Calculated properties

Q: What does DFT-LDA give for the (100) surface of Pt-Ni-Al compound PtNiAl2 in Pmn2_1, no. 31 (4.1 Å thick)?
A: The work function is 4.73 eV.